crystal; space group; functional; result
ZnCaKF6; Imma; r2SCAN; "electric field gradient (EFG) V_zz at potassium nuclei 1.33 ×10²¹ V/m²; η of the EFG at K 0.19; magnitude of e²qQ/h at the K site 1.94 MHz; highest ν_NQR(K) 0.976 MHz; electric field gradient (EFG) V_zz at calcium nuclei -4.69 ×10²¹ V/m²; η of the EFG at Ca 0.09"
Ga5Au4Y2; Fmmm; r2SCAN; computed energy gap 0.00 eV
AlAuCuZr; P63mc; r2SCAN; "elastic stiffness C11 224 GPa; elastic stiffness C12 107 GPa; elastic stiffness C13 99.9 GPa; elastic stiffness C33 235 GPa; elastic stiffness C44 66.0 GPa"
HgCr2P4O14; P-1; r2SCAN+U; energy separation to the next valence band of the same spin 0.30 eV
Ba3IrN3; P63/m; r2SCAN; density of states at the Fermi level 0.30 per eV per atom
Ca5P3F; P63/mcm; r2SCAN; "first-order pressure coefficient of the electronic gap -31.5 meV/GPa; computed change in band gap per unit volumetric strain 1.77 eV; computed slope of the minimum direct gap vs. ln(V/V_0) 1.64 eV; bulk modulus 56.1 GPa"
AuCoBaP; P4/nmm; r2SCAN; DOS at E_F with SOC 0.56 per eV per atom
YNi3AlB; P6/mmm; r2SCAN; "Ni–B nearest-neighbor distance 2.02 angstrom; Ni–Al nearest-neighbor distance 2.47 angstrom; Y–Ni nearest-neighbor distance 2.92 angstrom; Y–Al nearest-neighbor distance 2.99 angstrom"
Ga3In4CuBa2; P-4m2; r2SCAN; density of states at the Fermi level 0.31 per eV per atom
BiSnMg14; Amm2; r2SCAN; DOS at E_F with SOC 0.38 per eV per atom
ZnAu6Ca; P4/mmm; r2SCAN; "unscreened Drude plasma energy 5.27 eV; plasmonic quality factor −ε_1/ε_2 at 633 nm 1.1; solar absorptance of an opaque sample 31 %; T_vis of a 10 nm film 36 %; width of the hyperbolic region 0.00 eV; average interband contribution to Im(ε) in the 800–2500 nm range 43"
Mo3VNb4; Pmmm; r2SCAN; "elastic stiffness C44 110 GPa; elastic stiffness C55 52.1 GPa; elastic stiffness C66 54.3 GPa"